DFT results

PbTh2N2 (No. 139)
functional: r²SCAN
net magnetic moment μ: 0.00 μ_B/atom

NiPd3Au4 (No. 139)
functional: r²SCAN
net magnetic moment μ: 0.00 μ_B/atom

Fe3Al (No. 166)
functional: r²SCAN
net magnetic moment μ: 1.91 μ_B/atom
lab value: Fe3Al (Fm-3m): saturation moment per atom = 1.3 μB

Gd2B5 (No. 14)
functional: r²SCAN
net magnetic moment μ: 0.00 μ_B/atom

Ru2WGa (Fm-3m)
functional: r²SCAN
net magnetic moment μ: 0.15 μ_B/atom

TaCo2Ni (P4/mmm)
functional: r²SCAN
net magnetic moment μ: 0.22 μ_B/atom

Zr3Co2Ge3 (No. 63)
functional: r²SCAN
net magnetic moment μ: 0.00 μ_B/atom

Eu2VO4(SO4) (No. 119)
functional: r²SCAN
net magnetic moment μ: 0.00 μ_B/atom

CH6MnN10 (P21/c)
functional: r2SCAN+rVV10
net magnetic moment μ: 0.00 μ_B/atom

Nb3V2Ge3 (P63/mcm)
functional: r²SCAN
net magnetic moment μ: 0.05 μ_B/atom

FeCoAl (No. 156)
functional: r²SCAN
net magnetic moment μ: 1.10 μ_B/atom

FrAmSe2 (No. 166)
functional: r2SCAN+rVV10
net magnetic moment μ: 1.50 μ_B/atom

RbGd2CuSe4 (No. 63)
functional: r2SCAN+rVV10
net magnetic moment μ: 0.00 μ_B/atom

MgPtNbO6 (No. 102)
functional: r²SCAN
net magnetic moment μ: 0.11 μ_B/atom

BaGdCuTe3 (No. 63)
functional: r2SCAN+rVV10
net magnetic moment μ: 0.00 μ_B/atom

V3Al (No. 123)
functional: r²SCAN
net magnetic moment μ: 0.00 μ_B/atom

LiFeAlF6 (No. 102)
functional: r2SCAN+U
net magnetic moment μ: 0.44 μ_B/atom

Fe3Ni2Pt2 (C2/m)
functional: r²SCAN
net magnetic moment μ: 1.61 μ_B/atom

SrBiMnFeO6 (No. 146)
functional: r2SCAN+U
net magnetic moment μ: 0.80 μ_B/atom

RbNa2Mn3(P2O7)2Cl (No. 15)
functional: r2SCAN+U
net magnetic moment μ: 0.00 μ_B/atom

MnInZrS3 (No. 63)
functional: r²SCAN
net magnetic moment μ: 0.00 μ_B/atom

Zr4TaGa3 (No. 140)
functional: r²SCAN
net magnetic moment μ: 0.00 μ_B/atom

YSc2Cu (Cmcm)
functional: r²SCAN
net magnetic moment μ: 0.00 μ_B/atom

Cs3Y2USe6 (No. 12)
functional: r2SCAN+rVV10
net magnetic moment μ: 0.00 μ_B/atom

Rh3S4 (No. 227)
functional: r²SCAN
net magnetic moment μ: 0.00 μ_B/atom

La3BeTiS7 (No. 173)
functional: r²SCAN
net magnetic moment μ: 0.00 μ_B/atom

RbCrAs2O7 (P-1)
functional: r2SCAN+U
net magnetic moment μ: 0.00 μ_B/atom

V3Ru2Pt3 (No. 71)
functional: r²SCAN
net magnetic moment μ: 0.00 μ_B/atom

orthorhombic AgF2
functional: r²SCAN
net magnetic moment μ: 0.00 μ_B/atom

Ti2Rh5GaB2 (P4/mbm)
functional: r²SCAN
net magnetic moment μ: 0.00 μ_B/atom

Sr6FeIr2O12 (No. 12)
functional: r2SCAN+U
net magnetic moment μ: 0.38 μ_B/atom

Mn2RuN (No. 160)
functional: r²SCAN
net magnetic moment μ: 0.00 μ_B/atom